Mg₂CoO₄ in Imma; r²SCAN+U; average volume per atom: 10.1 Å³ per atom
CoC₄ in P3̄m1; r²SCAN+rVV10 (remark: the magnetic order is undecided); net spin moment: 0.24 Bohr magnetons per atom